Simulation summary

formula & space group & system & method & remark & result \\
\hline
4H-silicon carbide & P6$_3$mc & complex of titanium incorporated on the silicon sublattice and a vacant silicon site, Si h site and Si k site, spin polarization 2 μB at q=0, 3 μB at q=-1, metastable atomic arrangement at q=0 & HSE06 & the same atoms are lower as another defect; may be a broken-symmetry spin state; the spin is unsure; the pair isn't bound at some charges & (0/-) defect level above the top of the valence band 1.02 eV; (0/-) defect level below the bottom of the conduction band 2.12 eV \\
gas-phase protolysis Co(Me-amd)2 + N2H4 → Co(Me-amd)(NH2NH) + HMe-amd & - & HMe-amd: N,N'-dimethylacetamidine, Me-amd: N,N'-dimethylacetamidinate & ωB97X-D3(BJ) & a ground state's spin is unsure & Co-N bond length in the first product (bond formed by the reaction) 1.85 Å; MBO(Co–N) for the new bond in the first product 1.08; Hirshfeld charge q(Co) in the first product 0.35 e \\
α-cristobalite SiO$_2$(101) with single silanols (one OH per surface Si) at 4.9 per nm² & - & reaction O-H* + Co(acac)2 → O-Co(acac)* + Hacac (first ligand exchange), surface supercell of 1.63 nm² & r2SCAN+rVV10 & - & Bader atomic charge Q(H) of the reacting atom in the transition-state structure 0.65 e; Bader atomic charge Q(Co) of the reacting atom in the transition-state structure 1.44 e \\
(2×1)-reconstructed Si(100) surface with one Si–OH and one Si–H per dimer, all Si–OH on the same side of the row & - & Cl atom (bonded to Si of the surface) of reacted SnCl4 (split into Cl3Sn (on Si) and Cl (on Si)), adsorbate coverage of 0.85 per nm² & r2SCAN ΔSCF on r2SCAN+rVV10 geometries & not checked against measurements; the surface is metastable, as it has a lower form; other products may be lower & Cl 2p3/2 XPS chemical shift referenced to the Cl atom bonded to Sn in the free SnCl$_4$ molecule -2.55 eV; initial-state component of the Cl 2p3/2 binding energy shift with respect to Cl bound to Sn in gaseous SnCl$_4$ -0.96 eV; final-state contribution to the Cl 2p3/2 core-level shift relative to Cl bonded to Sn in gas-phase SnCl$_4$ -1.59 eV \\